{"compound": "surface reaction ZnCl(ads) → Zn(ads) + Cl(ads) on Co(0001)", "method": "harmonic transition-state theory on r2SCAN+rVV10//rev-vdW-DF2", "remark": "the same calculation in rev-vdW-DF2 missed its lab check on barriers; no saddle was found on the path", "log10 of the forward rate constant in s⁻¹ (200 °C)": 10.5, "log10 of the forward rate constant in s⁻¹ (300 °C)": 10.9, "log10 of the forward rate constant in s⁻¹ (400 °C)": 11.3, "log10 of the backward rate constant in s⁻¹ (300 °C, per site at unit coverages)": 8.9}
{"compound": "surface reaction HF(ads) → F(ads) + H(ads) on Rh(111)", "method": "harmonic transition-state theory on RPBE//rev-vdW-DF2", "log10 of the forward rate constant in s⁻¹ (200 °C)": 4.5, "log10 of the forward rate constant in s⁻¹ (300 °C)": 5.8, "log10 of the forward rate constant in s⁻¹ (400 °C)": 6.7, "log10 of the backward rate constant in s⁻¹ (300 °C, per site at unit coverages)": 8.2, "log10 of the reaction probability per collision from the gas (300 °C)": -7.3}